Calculated properties

NaAuGe [Imm2], Pd substitutional on Au, 1 in every 8 substituted by r²SCAN+SOC (remark: doubtful: it includes the strain energy of another functional's geometry) -> substitution energy 0.1 eV
Ca4MgAg5 [P4/mmm], Hf substituting for Ca (8-fold site), 1 in 16 by vdW-DF2 (remark: doubtful: it includes the strain energy of another functional's geometry) -> substitution energy 1.9 eV
ZrIn$_{6}$ [Fm$\bar{3}$m], Ag substitutional on In, 1 in every 24 substituted by r2SCAN -> substitution energy -0.3 eV
LaPdHg [P31m], Zn substitutional on Pd (next to 6 Hg and 3 La), 1 in every 9 substituted by r2SCAN -> substitution energy 0.7 eV
YPd$_{5}$Al$_{2}$ [Fmmm], Ni substitutional on Al, 1 in every 8 substituted by PET-OMat-S (machine-learned potential) -> substitution energy 1.5 eV
BaPd$_{5}$ [P6/mmm], Sr substitutional on Ba, 1 in every 6 substituted by PBEsol -> substitution energy -0.1 eV
L12 Ni3Ge [Pm-3m], Cd substituting for Ge, 1 in 8 by MACE-MPA-0 (machine-learned potential) -> substitution energy 1.6 eV
rhenium triiodide [P2$_{1}$/m], S substitutional on I (site 3 of 6), 1 in every 18 substituted by r2SCAN (remark: doubtful: it includes the strain energy of another functional's geometry) -> substitution energy 0.7 eV
Sc$_{6}$GeS$_{5}$ [C2/m], Se substitutional on S (site 3 of 3), 1 in every 20 substituted by PBEsol -> substitution energy 0.7 eV
Y2PdGa [P4/mmm], Si substituting for Ga, 1 in 8 by PET-OMat-S (machine-learned potential) -> substitution energy 0.1 eV
GeSb2Te4 [R3m], Zn substituting for Sb (site 1 of 2), 1 in 8 by SOGGA11 (remark: doubtful: it includes the strain energy of another functional's geometry) -> substitution energy -0.5 eV
IrRh$_{3}$ [I4/mmm], Au substitutional on Rh (site 1 of 2), 1 in every 24 substituted by OFR2 (remark: doubtful: it includes the strain energy of another functional's geometry) -> substitution energy 0.7 eV
WVS2Te2 [P-6m2], In substituting for V, 1 in 4 by PET-OMat-S (machine-learned potential) (remark: doubtful: it includes the strain energy of another functional's geometry) -> substitution energy 2.7 eV
rock-salt scandium monoselenide, Cl substitutional on Se, 1 in every 16 substituted by r2SCAN -> substitution energy 1.1 eV
TaWN [P4/nmm], Zr substitutional on Ta, 1 in every 8 substituted by r2SCAN -> substitution energy -1.3 eV
ScTl$_{2}$SbTe$_{4}$ [P2/m], Cd substitutional on Tl (site 1 of 2), 1 in every 8 substituted by HSE06 (remark: doubtful: it includes the strain energy of another functional's geometry) -> substitution energy 0.8 eV
Cd$_{2}$HgS$_{2}$Se [Imm2], Cl substitutional on Se, 1 in every 5 substituted by PBEsol -> substitution energy -0.1 eV
RaIn$_{2}$P$_{2}$ [P6$_{3}$/mmc], Pb substitutional on In, 1 in every 12 substituted by HSE06 (remark: doubtful: it includes the strain energy of another functional's geometry) -> substitution energy 1.3 eV
VW$_{2}$B$_{2}$ [P4/mbm], Sn substitutional on vanadium, 1 in every 6 substituted by r2SCAN -> substitution energy 4.6 eV
ordered AgAl$_{0.5}$Ga$_{0.5}$Te$_{2}$ [I$\bar{4}$], Ge substitutional on Al, 1 in every 4 substituted by LAK (remark: doubtful: it includes the strain energy of another functional's geometry) -> substitution energy 1.8 eV
ScFe$_{2}$Al$_{4}$ [I4/mmm], Zn substitutional on Al, 1 in every 16 substituted by r2SCAN -> substitution energy 0.2 eV
Hf$_{2}$TiCrN$_{4}$ [I$\bar{4}$m2], Fe substitutional on Cr, 1 in every 4 substituted by HSE06 (remark: doubtful: it includes the strain energy of another functional's geometry) -> substitution energy 0.2 eV
TiWMo2Si8 [P4/mmm], Ag substituting for Mo, 1 in 8 by r²SCAN-L (remark: doubtful: it includes the strain energy of another functional's geometry) -> substitution energy 4.1 eV
CaLaCuSe$_{2}$Te [Cmcm], Pb substitutional on Cu, 1 in every 6 substituted by PET-OMAD-S (machine-learned potential) -> substitution energy 1.9 eV